According to r²SCAN, BAs (space group F-43m) (under a constant hydrostatic tension of 2 GPa, in tension along [111], other stresses relaxed, stress and strain counted from the hydrostatic state) has an enthalpy change ΔH at a tensile strain of 14.1% of 203.1 meV/atom, an enthalpy change ΔH at a tensile strain of 15% of 223.6 meV/atom, an enthalpy change ΔH at a tensile strain of 16.2% of 250.8 meV/atom and an enthalpy change ΔH at a tensile strain of 17.5% of 276.5 meV/atom. At the r²SCAN level, B bound to the Si vacancy in Mo3Si (trimolybdenum silicide) (space group Pm-3n) (remark: not checked against measurements) shows a base-10 logarithm of the number of vacancies per host atom needed to bind half of the boron atoms at 100 °C of -71.8, a base-10 logarithm of the number of vacancies per host atom needed to bind half of the boron atoms at 400 °C of -39.9 and a base-10 logarithm of the number of vacancies per host atom needed to bind half of the boron atoms at 800 °C of -25.2. According to r²SCAN, an O atom (bonded to 2 In and 1 Zn; 3.63 Å from the defect) at an O vacancy holding two H (charge 0; as two H on metals; the missing O was bonded to 3 In; nearest metals In at 2.0 Å, In at 2.3 Å, In at 2.5 Å, Zn at 2.9 Å and In at 3.4 Å) in amorphous In-Zn oxide (In:Zn = 5:1) (remark: such values missed their lab check; a learned potential made the glass) has a ¹⁷O C_Q of 3.54 MHz and a ηQ of 0.11. At the r²SCAN level, an O atom (bonded to 2 In and 1 Ga; 2.61 Å from the defect) at an O vacancy holding two H (charge +2; as one H on metal and a hydroxyl; the missing O was bonded to 2 Ga; nearest metals Ga at 1.8 Å, Ga at 2.0 Å, Ga at 2.7 Å, In at 3.3 Å and In at 3.5 Å) in a-In-Ga-O (cation ratio In:Ga = 1:2) (remark: such values missed their lab check; a learned potential made the glass) shows a ¹⁷O C_Q of 5.77 MHz and a ηQ of 0.51. At the optB86b-vdW on r2SCAN geometries level, vacancy-assisted germanium migration in TiSi2 (titanium disilicide) (space group Cmcm) (on Si's site, paired with a vacancy of Si, axes a < c < b, rich limits set by the pure elements or spontaneous vacancies, ignoring other compounds) (remark: the same calculation in r2SCAN missed its lab check; diffusion in real samples may be far faster) shows a Ti-rich activation energy for diffusion via equilibrium vacancies of 0.67 eV and a Si-rich activation energy for diffusion via equilibrium vacancies of 1.52 eV. According to PBEsol, random substitution of aluminum by titanium in RhAl (rhodium aluminide) (space group Pm-3m) (6.1 per 100 lattice sites, or 12% of the Al sites) has a typical nearest-neighbour Ti–Ti separation of 3.45 Å, a typical interatomic distance from titanium to the closest aluminum atom of 2.98 Å, a typical interatomic distance from titanium to the closest rhodium atom of 2.58 Å, a typical nearest-neighbour Al–Al separation of 2.97 Å, a typical interatomic distance from aluminum to the closest rhodium atom of 2.58 Å and a typical nearest-neighbour Rh–Rh separation of 2.97 Å. At the LAK ΔSCF on r2SCAN geometries level, an In atom (neighbours O at 2.06, 2.14, 2.16 and 2.18 Å; H at 1.88 Å; nearest metal In at 3.21 Å; 1.88 Å from the defect) at an O vacancy holding one H (charge +1; as H on metal; the missing O was bonded to 4 In; nearest metals In at 1.9 Å, In at 2.2 Å, In at 2.2 Å, In at 2.7 Å and In at 3.4 Å) in a-In2O3 (remark: not checked against measurements; a learned potential made the glass; without the cell's charged background, about 0.2 eV higher per unit of positive charge) shows an In 3d binding energy relative to the average for indium in the defect-free film of 0.29 eV. At the optB86b-vdW on r2SCAN geometries level, Ge_{Al} in Al3Ni2 (space group P-3m1) (the lowest of the inequivalent sites) (remark: not checked against measurements) shows a Ge impurity formation energy, referenced to bulk Ge and bulk Al of 0.43 eV. At the PBE0-D3(BJ)/SMD//B3LYP-D4 with no outer waters level, Cd(C2H4NO2)(H2O)4+ + C2H4NO2- = Cd(C2H4NO2)2(H2O)2 + 2 H2O (in aqueous solution) (ligand, in any protonation state: glycinate) (remark: the same calculation in ωB97M-V/SMD missed its lab check; the method's mean absolute error on like measurements is 10.0 log units) shows a log K for binding at 25 °C of 10.5. At the HSE06 level, a vanadium atom occupying a silicon lattice site next to the silicon vacancy in 4H-silicon carbide (space group P63mc) (on the hexagonal site of Si and the quasi-cubic site of Si, net spin 2 μB at charge -1 and 1 μB at charge -2) (remark: the spin is unsure; from an extrapolated curve; such barriers missed their lab check, and real ones can be far lower) shows a classical activation energy for electron capture at charge -1, from the CC diagram of 0.15 eV. At the r2SCAN molecular dynamics level, one impact of a neutral 50 eV Ar atom on reconstructed amorphous SiO2 with F (incident at 30° from the normal, on a line that passes 1.24 Å from O 2.6 Å below the top and 1.90 Å from Si 4.0 Å below the top, slab at 0 K) (remark: the slab is thin for this impact; one trajectory, not a mean; a learned potential made the glass) shows an end-of-run kinetic energy of the non-escaping atoms at t = 193 fs of 10.36 eV, a potential energy change at the end of the simulation (193 fs) of 8.52 eV and a heat carried away to the surrounding material via damping during the entire 193 fs simulation of 4.88 eV. According to r2SCAN on HSE06 geometries, the (Ga_{As}–Ga_{As}) defect complex in ZB gallium arsenide (charge -1, spin 1/2, about C1 symmetry, nucleus: As with 4 Ga at 2.45 to 2.49 Å, 4.14 Å from the atom with the most spin) (remark: sensitive to the k-mesh) has an integrated spin magnetization in the atom's Voronoi volume of 0.041 electrons. At the HISS level, the (V_{Zn}–H_{i}) defect complex in zincite (zinc oxide) (net spin 1 μB at charge 0 and 0 μB at charge -1) (remark: from an extrapolated curve; such barriers missed their lab check, and real ones can be far lower) shows a classical hole-capture energy barrier from the crossing of the configuration-coordinate curves, initial charge -1 of 0.02 eV. At the r²SCAN level, a dangling bond on twofold Si-coordinated N with H added near the Si3N4/Si(001) interface (0.6 Å into the Si from interface 1) (remark: one site in one model; this method missed its lab check) shows an equilibrium N-H bond length, charge state 0 of 1.028 Å, a harmonic N-H stretch wavenumber, charge state 0 of 3301 1/cm, an anharmonic N-H stretch LVM frequency, charge state 0 of 3110 1/cm, a harmonic N-D stretching-mode wavenumber in the 0 charge state of 2412 1/cm and an anharmonic N-deuterium stretching vibrational frequency in the 0 charge state of 2311 1/cm. According to HSE06, substitutional Sn on an In site near the amorphous Al2O3/amorphous In3GaZn2O8 interface (0.0 Å into the amorphous Al2O3 from interface 1, at a site bonded to 5 O) (remark: one site in one model) has a total spin magnetisation in charge state +1 of 0.00 μ_B, a minimum bond length at the Sn atom (Sn–O bond), charge state +1 of 1.970 Å and a Q(Sn) from IAO analysis, charge state +1 of 1.76 e. According to ωB97X-D3(BJ), gaseous SnF(hmds)⁻ (doublet, anion of: (bis(trimethylsilyl)amido)fluorotin) has a zero-point vibrational energy of 6.272 eV. At the RPBE//rev-vdW-DF2 level, H2* → 2 H* on aluminum/nickel-terminated NiAl(110) precovered with 14.9 hydrogen atoms per square nanometre (0.94 nm² cell) (remark: not checked against measurements; the layer rearranges into a higher form than its reference, and a lower one may exist) shows a reaction energy with each species adsorbed separately of 0.05 eV. At the CCSD(T)//ωB97X-D3(BJ) level, the ionizing electron–In(SiCl3)Cl2 collision producing InCl2 + SiCl3⁺ + 2e in the gas phase (remark: not checked against measurements) shows a thermochemical threshold Eth(0 K) of 10.39 eV. At the transition-state theory on HSE06-D3(BJ)//r2SCAN+rVV10 level, the reaction Be (adatom) + Ga (top layer) → Be (top layer) + Ga (adatom) (an adatom's exchange into the top layer) on clean (110)-oriented GaP surface (1.25 nm² cell) (remark: not checked against measurements) shows a log10 of the rate constant in s⁻¹ at 400 °C of 9.6, a log10 of the rate constant in s⁻¹ at 550 °C of 10.2 and a log10 of the rate constant in s⁻¹ at 700 °C of 10.6. At the ωB97M-V//r2SCAN+rVV10 level, EtSH adsorbed on AlN(10-10), with one NH2 on each top Al and one H on each top N (coverage 1.08 per nm², intact) (remark: not checked against measurements) shows an E_ads (negative for stable adsorption) of -0.44 eV. According to rev-vdW-DF2 on r2SCAN+rVV10 geometries, one Ar atom in amorphous GeSe (at one cell's bottleneck, in a ring of 11 Ge and 5 Se atoms, centred 1.83 Å from the nearest atom of the undisturbed glass, closest contact Ar to Se 3.00 Å) (remark: not checked against measurements; a learned potential made the glass; the top is approximate, as no saddle converged) has a gas permeation barrier, taken as the maximum insertion energy along the easiest path through the glass with respect to the free gas of 1.41 eV and an energy barrier for diffusion along the easiest path through the glass (highest point minus lowest-energy site) of 1.20 eV. According to optB88-vdW on rev-vdW-DF2 geometries, an ordered monolayer of the amine C12H27N (R-NH2 → RNH2*, R = dodecyl) on bare rutile SnO2(110) (2.33 molecules per nm², 1 per cell) (remark: this kind of calculation missed its lab check; sensitive to the slab's thickness; such changes were mostly too negative) has a WF shift vs. uncoated substrate (flat-band vacuum-level step) of -2.22 eV. According to HISS, an O-vacancy defect near the HfO2(100) (orthorhombic)/SiO2 (amorphous) interface (3.0 Å into the orthorhombic HfO2 from interface 1, total charge 0, reaction: among the atoms of the O vacancy + H2, a step that breaks Hf-H and forms Hf-H and Hf-H) (remark: one path at one site in one model; the start was held apart, and is no minimum; not checked against measurements) has an initial-state energy, EIS, with the lone neutral site and H2 in the gas phase as the energy zero of -0.47 eV. At the LAK with a full core hole on r2SCAN geometries level, an O atom (neighbours Ga at 2.01 Å (which has 4 O), Ga at 2.01 Å (4 O), Zn at 2.06 Å (4 O), Zn at 2.14 Å (4 O); 2.21 Å from the defect) at an O vacancy (charge +2; the missing O was bonded to 1 In, 1 Ga and 2 Zn; nearest metals Zn at 2.1 Å, Zn at 2.2 Å, In at 2.4 Å, Ga at 2.5 Å and In at 3.0 Å) in amorphous In-Ga-Zn-O (In:Ga:Zn = 2:1:3) (1 eV broadening, energy scale calibrated to ZnO's measured peak) (remark: not checked against measurements; a learned potential made the glass) shows an absorption cross-section at the only O K-edge peak of 1.78 Mb. At the RPBE//rev-vdW-DF2 level, TiCl on the Si/Ti-terminated (0001) surface of Ti5Si3 (remark: the same calculation in rev-vdW-DF2 missed its lab check) shows a formation energy w.r.t. Ti(s) + HCl(g) + H2(g) of -2.08 eV. According to transition-state theory on r2SCAN+rVV10, the reaction O-H* + Y(MeCp)3 → O-Y(MeCp)2* + MeCpH (first ligand exchange) on hydroxylated α-Al2O3(0001) surface with 15.3 nm⁻² of bridging OH (1.37 nm² cell) (remark: this method missed its lab check on barriers) has a log10 of the rate constant (s⁻¹) for reaction from the adsorbed state at 100 °C of -3.1, a log10 of the rate constant (s⁻¹) for reaction from the adsorbed state at 200 °C of 0.3, a log10 of the rate constant (s⁻¹) for reaction from the adsorbed state at 300 °C of 2.5 and a log10 of the rate constant (s⁻¹) for reaction from the adsorbed state at 400 °C of 4.1. At the rev-vdW-DF2 level, Al(CH3)F2 on the Al/Ru-terminated (110) surface of RuAl (remark: this method missed its lab check) shows an adsorption energy (negative values indicate binding) of -1.70 eV and a ΔE_form (ref. Al(s), CH4(g), HF(g), H2(g)) of -3.75 eV. According to r2SCAN with semicore states, an O atom (bonded to 4 Zn at 1.93 to 2.03 Å) in a-Ga-Zn-O (cation ratio Ga:Zn = 1:5) (defect-free, quenched sample 3) (remark: such values missed their lab check; a learned potential made the glass) has a ¹⁷O C_Q of -1.96 MHz. At the r2SCAN with semicore states level, an O atom (bonded to 2 In and 2 Ga at 1.91 to 2.52 Å) in a-In-Ga-O (cation ratio In:Ga = 2:1) (defect-free, quenched sample 4) (remark: such values missed their lab check; a learned potential made the glass) shows a ¹⁷O C_Q of 4.07 MHz. At the DD-PBE0 on HSE06 geometries level, the (Al_{C}–V_{C}) defect complex in C (carbon) (space group Fd-3m) (charge -2, spin 1/2, about C2h symmetry, nucleus: C with 4 C at 1.54 to 1.55 Å, 2.47 Å from the atom with the most spin, mean of 4 alike) shows a carbon-13 contact hyperfine coupling of 7.90 MHz, an axial component b of the carbon-13 hyperfine tensor (A∥ = a + 2b) of 1.52 MHz and an integrated spin magnetization in the atom's Voronoi volume of 0.011 electrons. According to PBEsol on r2SCAN+rVV10 geometries, a vacuum-separated ZrO2 (111) slab containing 6 cation planes and constructed from the non-centrosymmetric orthorhombic structure (space group Pca2_1) (polar axis c, with 1 × (OH⁻ added on the positive face and H⁺ added on the negative face), doped with 2 Al for Zr and 1 O vacancy per 46 Å² cell, dopants in the outermost cation layer at the polarization's positive face) (remark: not checked against measurements; includes a lasting rearrangement of the host) has a ΔE_sol vs. corundum and monoclinic ZrO2 of 0.459 eV per Al. At the r²SCAN level, a Ga atom (bonded to 4 O; 2.60 Å from the defect) at interstitial H (charge +1; as a hydroxyl; nearest metals Ga at 2.5 Å, Ga at 2.6 Å, In at 2.8 Å, Ga at 2.8 Å and In at 2.9 Å) in a-In-Ga-O (cation ratio In:Ga = 1:5) (remark: not checked against measurements; a learned potential made the glass; without the cell's charged background, about 0.2 eV higher per unit of positive charge; with the core hole its sign may differ) shows a ΔEB(Ga 1s, initial state) with respect to the pristine-film Ga average of 0.11 eV and an initial-state Ga 1s core-level shift (CLS) from the same atom's binding energy in the pristine structure of 0.11 eV.